First-principles data

compound, space group, system, functional, remark, result
"tetragonal (P42/nmc) HfO2 with Al on 12.5% of the cation sites, Ge on 6.25% of the cation sites and compensating vacancies on 3.12% of the O sites", -, "stress-free, one quasi-random Hf26Al4Ge2O62 cell", HSE06, "the same calculation in r2SCAN+rVV10 missed its lab check; the tetragonal cell is distorted, and is tetragonal only on average", mean static permittivity (at fixed strain) 22.0; lowest principal static permittivity (at fixed strain) 18.3; middle principal static permittivity (at fixed strain) 22.1; highest principal static permittivity (at fixed strain) 25.5
elemental rhodium (Rh), "Fm-3m, No. 225", "vacancy-assisted diffusion of substitutional Sn on Rh sites, path: the lowest for long-range travel", r²SCAN, -, migration barrier 2.04 eV
zinc-blende boron monophosphide, "F-43m, No. 216", "O dopant on a P site (O(P)), charge state +1, free-carrier scattering neglected, defect concentration 1 × 10²⁰ cm⁻³", HSE06 (partly with r2SCAN force constants) + T-matrix and Boltzmann transport, the same calculation in r2SCAN missed its lab check on dopants that give free carriers, lattice thermal conductivity at 300 K (with only the defect's mass change) 432 W/(m K); lattice thermal conductivity at 300 K (with only the defect's force-constant change) 216 W/(m K)
gaseous SnCl2(OMe2)⁺, -, "doublet, cation of: dichloro(dimethyl ether)tin", ωB97X-D3(BJ), -, Sn-Cl distance (center to ligand) 2.281 Å; Sn-O distance 2.143 Å; Cl-Sn-Cl angle 115 degrees; smallest Cl-Sn-O angle 98 degrees; largest Cl-Sn-O angle 99 degrees
"Si(110), with one H on each top Si atom", -, "etch step (*Si)(*SiH)2SiCl + H2O(g) → (*Si)(*SiH)SiCl(OH) + *SiH2 (H2O breaking the Si-Si chain bond), 1.25 nm² cell", transition-state theory on rev-vdW-DF2//r2SCAN+rVV10, r2SCAN+rVV10 missed its lab check on barriers, "log10 of the rate of crossing the barrier in s⁻¹ (from the gas at 1 Torr, per free site, 25 °C) -32.3; log10 of the rate of crossing the barrier in s⁻¹ (from the gas at 1 Torr, per free site, 250 °C) -17.4; log10 of the rate of crossing the barrier in s⁻¹ (from the gas at 1 Torr, per free site, 600 °C) -9.3; log10 of the rate constant of crossing the barrier in s⁻¹ (from the adsorbed state, 25 °C) -26.5; log10 of the rate constant of crossing the barrier in s⁻¹ (from the adsorbed state, 250 °C) -10.8"
Si-terminated (112) slab of tetragonal WSi2 with As substituted at one Si site 0.5 Å below the surface, -, -, rev-vdW-DF2, this method missed its lab check on pure metals, "substitution energy (As taken from gaseous AsH3 minus 3/2 H2, Si returned to solid Si) -1.11 eV; segregation energy (from the like site 4.4 Å deep, negative if this site is favored) -1.00 eV"
monoclinic hafnium(IV) oxide, "P21/c, No. 14", "Mo dopant on a Hf site (Mo(Hf)), charge +2, atom: O with 1 Mo at 1.85 Å and 2 Hf at 2.21 to 2.28 Å, 1.8 Å from the defect", PBEsol ΔSCF on r2SCAN geometries, such values missed their lab check, core-level O 1s binding-energy shift (relative to the same site in the perfect crystal) 1.28 eV; core-level O 1s binding-energy shift (relative to the mean over O's sites in the perfect crystal) 1.04 eV
bixbyite diindium trioxide, -, "Mo dopant on an In site (Mo(In)), charge +3, on the In site with 6 O at 2.13 to 2.23 Å, atom: In with 6 O at 2.13 to 2.42 Å, 3.5 Å from the defect", r2SCAN ΔSCF, "such values missed their lab check, which had only other elements", core-level In 3d binding-energy shift (relative to the same site in the perfect crystal) 1.19 eV; core-level In 3d binding-energy shift (relative to the mean over In's sites in the perfect crystal) 1.15 eV; initial-state part of the In 3d shift (relative to the same site in the perfect crystal) 1.23 eV; final-state (screening) part of the In 3d shift (relative to the same site in the perfect crystal) -0.04 eV